Compound	Space group	System	Method	Work function [eV]
In1 Pd2 Y2	-	(100) film, ca. 8 Å thick, outermost palladium exchanged for germanium	DFT-r2SCAN	3.48
Rh3 Sn4	R-3m	(10-11) slab, 10.5 Å slab	r²SCAN+rVV10	4.38
Co3 Zn1	P-6m2	(11-20) slab, 7.5 Å slab	DFT (LDA)	4.33
Hf2 Se4 Ta1 Te2	C2/m	sheet, 2-layer-thick film	SCAN+rVV10	4.86
Cu1 La1 Rh1 Zn1	R3m	(11-20) slab, 4.3 Å slab	DFT-HSE06	3.74
Ti3SnC	P4/mbm	(100) surface, 11.8 Å film	DFT (LDA)	3.20
Co2 Ge3 Rh1 Sc3	Amm2	(0 1 0) slab, 5.5 Å slab	r²SCAN+rVV10	3.52
Bi1 Ti1 Zn1	I4/mmm	(1 0 0) slab, 12.5 Å slab	DFT-HSE06	3.87
B1 C1 Cu1 Y1	P4/nmm	(1 0 0) slab, 3.5 Å slab	DFT-PBEsol	3.56
Ru5RhPt2	P3m1	(11-20) surface, 5.4 Å film	DFT (LDA)	5.10
VPd3	P63/mmc	(0001) surface, 4.4 Å film	DFT-HSE06	4.76
Ga3 Nb4 V1	I4/mcm	(1 0 0) slab, 10.1 Å slab	DFT-r2SCAN	4.15